First-principles data

Calculations on ZnSiN2 in R3m (+0.8% biaxial strain in the (0001) plane) with DFT-PBE yield a lowest zone-center optical phonon frequency (negative if imaginary) of 165.4 cm⁻¹.
Calculations on Ti2CSn MAX phase with DFT-PBE yield a lowest zone-center optical phonon frequency (negative if imaginary) of 67.17 cm⁻¹.
With bond-order (force field), we obtain for Cd2ZnTe3 in I-4m2 a lowest zone-center optical phonon frequency (negative if imaginary) of 59.94 cm⁻¹.
Calculations on chromium disilicide (CrSi2) in P6422 (at 3 gigapascals) with DFT-PBE yield a lowest zone-center optical phonon frequency (negative if imaginary) of 204.2 cm⁻¹.